Formula & Symmetry & Case & Method & Remark & Result \\
\hline
trigonal ordered Hf$_{0.25}$Zr$_{0.75}$P & P3m1 & neutral missing phosphorus atom (v$_{P}$) (site 3 of 4), 32-site supercell, all Δμ = 0 relative to the elemental phases & DFT-PBEsol & - & E$_{form}$ 4.0 eV \\
monoclinic ordered Pb$_4$CdTe$_{0.5}$S$_{1.5}$Se$_3$ & Pm & - & DFT-PBEsol & - & hole conductivity effective mass (directional harmonic mean) 0.245 m₀ \\
trigonal Ga$_2$Al$_4$N$_3$As$_3$ & P3m1 & neutral missing nitrogen atom (v$_{N}$) (next to 4 Al), 36-atom supercell & optB88-vdW & - & mean density of states in a window of roughly ±0.4 eV centred on E$_F$ 0.166 states/eV per atom \\
MoCr & Fd-3m & (001) surface, 12.0 Å film & hybrid DFT (HSE06) & doubtful & work function 3.6 eV \\